Simulation summary

With PET-MAD-S 1.6 (machine-learned potential), we obtain for ordered Al<sub>0.3</sub>In<sub>0.5</sub>Ga<sub>0.2</sub>As<sub>0.4</sub>Sb<sub>0.6</sub> (Pm) a shear modulus (Hill average) of 25.94 GPa, a Young's modulus (Hill average) of 66.53 GPa, a highest zone-centre vibration of the computed cell of 348.0 cm⁻¹, an energy of mixing from In4GaAs2Sb3 and Al4GaAs2Sb3 in the Cm structure of 6.701 meV/atom, a Poisson's ratio (Hill average) of 0.283 and a Vickers hardness (empirical estimate) of 3.917 GPa.
Calculations on a calcium diantimonide(100) slab (Cmcm) (4.6 Å film) with PBEsol yield an ionization potential of 3.9 eV.
With PET-MAD-S 1.6 (machine-learned potential), we obtain for SnCSi22 (Amm2) a shear modulus (Hill average) of 57.72 GPa, a Young's modulus (Hill average) of 142.4 GPa, a highest zone-centre vibration of the computed cell of 615.2 cm⁻¹, an energy of mixing from SnSi11 and CSi11 in the Pmm2 structure of 4.936 meV/atom, a Poisson's ratio (Hill average) of 0.233 and a Vickers hardness (empirical estimate) of 8.716 GPa.
With PBE, we obtain for a neutral aluminum antisite on the antimony site (site 3 of 3) in ordered Ga<sub>0.8</sub>Al<sub>0.2</sub>As<sub>0.4</sub>Sb<sub>0.6</sub> (R3m) (30-atom cell, from the pure elements) a formation energy of 1.5 eV.